Calculated properties

Calculations on LiScBiNbO6 (Pm) with DFT-PBEsol yield an energy of formation of -2.50 eV per atom.